First-principles data

Al1 Bi1 O6 Te1 (P312) was studied in DFT (r2SCAN), where its electron Frohlich coupling equals 2.30, its electron polaron binding equals 136 meV, its electron polaron mass equals 0.95 m_e, its hole Frohlich coupling equals 2.39, its hole polaron binding equals 142 meV and its hole polaron mass equals 1.1 m_e. Li2 O2 (C2/m) was studied in DFT (r2SCAN), where its electron Frohlich coupling equals 3.63, its electron polaron binding equals 294 meV, its hole Frohlich coupling equals 5.28, its hole polaron binding equals 436 meV and its mean longitudinal polar phonon equals 75 meV.